DFT results

compound & case & theory & remark & result \\
\hline
reaction [Fe(H2O)6]³⁺ + C4H4NO2⁻ ⇌ [Fe(C4H5NO2)(OH)(H2O)4]²⁺ + H2O in aqueous solution & ligand, in any protonation state: succinimidate & PBE0-D3(BJ)/SMD//B3LYP-D4 with no outer waters & the same calculation in ωB97M-V/SMD missed its lab check; the method's mean absolute error on like measurements is 8.8 log units & decadic logarithm of the complexation constant at 25 °C 19.8 \\
displacement of one H2O from aqueous [Co(H2O)6]³⁺ by HPO4²⁻ to form [Co(HPO4)(H2O)5]⁺ & ligand, in any protonation state: phosphate & ωB97M-V/SMD//B3LYP-D4 with no outer waters & this method missed its lab check; the method's mean absolute error on like measurements is 8.1 log units & decadic logarithm of the complexation constant at 25 °C 26.3; standard molar Gibbs energy of reaction at 25 °C -150.2 kJ mol⁻¹ \\